With PBEsol on r2SCAN geometries, we obtain for La on Rh's site at the intrinsic stacking fault on (111) in Rh in Fm-3m (remark: not checked against measurements) a segregation energy at the site closest to the fault plane (negative = bound) of -0.223 eV.
With HSE06 on r2SCAN geometries, we obtain for In substituting for C at the (111) coherent twin boundary in C in #227 (in the q = -1 charge state) (remark: not checked against measurements) a segregation energy at the site closest to the fault plane (negative = bound) of -0.496 eV.
With r²SCAN, we obtain for Zn-site Cu at the (111) ISF in ZnSe in #216 (in the q = -1 charge state) (remark: not checked against measurements) a dopant segregation energy at the site closest to the fault plane, taken from the side of the polar fault with the lower dopant energy, negative values meaning segregation is favored of 0.030 eV and a dopant segregation energy at the most favorable site near the fault, taken from the side of the polar fault with the lower dopant energy, negative values meaning segregation is favored of 0.009 eV.
Calculations on interstitial Li at the triple Shockley stacking fault (5,3) on (0001) in SiC in P63mc (4H polytype, Zhdanov numbers counted towards the Si face, charge +1) with r2SCAN (VASP) (remark: not checked against measurements; uncertain by about 0.01 eV from the potential step across the fault) yield a ΔE_seg (most stable site in or adjacent to the polar fault vs. the side where the guest is lower in energy, < 0 if bound) of 0.066 eV.